Simulation summary

| Compound | Space group | Method | Remark | Result |
|---|---|---|---|---|
| CuInSnS4 (copper indium tin sulfide) | Imma | Kwant, on bands from HSE06 with spin-orbit coupling | for an indirect gap, without phonons | forward-bias peak tunneling current -4.55 log₁₀ of A/cm²; tunneling resistance-area product (RA) at zero bias 2.3 log₁₀ of Ω cm²; tunnelling current at a reverse bias of 0.3 V 3.4 log₁₀ of A/cm² |
| SnS2 (stannic sulfide) | I-42d | Kwant, on bands from HSE06 with spin-orbit coupling | or less | forward-bias peak tunneling current -6 log₁₀ of A/cm² |
| InGeSe3 | P-31m | Kwant, on bands from HSE06 with spin-orbit coupling | for an indirect gap, without phonons | forward-bias peak tunneling current -3.5 log₁₀ of A/cm²; tunneling resistance-area product (RA) at zero bias 1.5 log₁₀ of Ω cm²; tunnelling current at a reverse bias of 0.3 V 2.1 log₁₀ of A/cm² |
| PbMg2GeN4 | Pmn21 | Kwant, on bands from HSE06 with spin-orbit coupling | - | forward-bias peak tunneling current 1.7 log₁₀ of A/cm²; tunneling resistance-area product (RA) at zero bias -3.4 log₁₀ of Ω cm²; tunnelling current at a reverse bias of 0.3 V 3.9 log₁₀ of A/cm² |
| ZnInAsSe | R3m | Kwant, on bands from HSE06 with spin-orbit coupling | - | forward-bias peak tunneling current 4.8 log₁₀ of A/cm²; tunneling resistance-area product (RA) at zero bias -6.1 log₁₀ of Ω cm²; tunnelling current at a reverse bias of 0.3 V 5.96 log₁₀ of A/cm² |
| Sr2AuSb | Fm-3m | Kwant, on bands from HSE06 with spin-orbit coupling | - | forward-bias peak tunneling current 2.8 log₁₀ of A/cm²; tunneling resistance-area product (RA) at zero bias -4.8 log₁₀ of Ω cm²; tunnelling current at a reverse bias of 0.3 V 5.56 log₁₀ of A/cm² |
| CuInGeSe4 | I-4 | Kwant, on bands from HSE06 with spin-orbit coupling | - | forward-bias peak tunneling current 2.9 log₁₀ of A/cm²; tunneling resistance-area product (RA) at zero bias -4.3 log₁₀ of Ω cm²; tunnelling current at a reverse bias of 0.3 V 4.5 log₁₀ of A/cm² |
| Hg3In2Se6 (mercury indium selenide) | R3 | Kwant, on bands from HSE06 with spin-orbit coupling | - | forward-bias peak tunneling current 3.6 log₁₀ of A/cm²; tunneling resistance-area product (RA) at zero bias -5.1 log₁₀ of Ω cm²; tunnelling current at a reverse bias of 0.3 V 5.26 log₁₀ of A/cm² |